DFT results

gaseous Si(NH2)2, name: diamidosilicon
functional: ωB97X-D3(BJ)
zero-point vibrational energy: 1.432 eV
lowest harmonic frequency: 311 cm-1
highest vibrational frequency in the harmonic approximation: 3702 cm-1